First-principles data

| formula | space group | case | method | remark | highest zone-center phonon frequency [cm-1] |
|---|---|---|---|---|---|
| ZnCdS₂ | R3m, #160 | -0.5% (10-10) biaxial strain | PET-OMat-S (machine-learned potential) | without LO-TO splitting | 313 |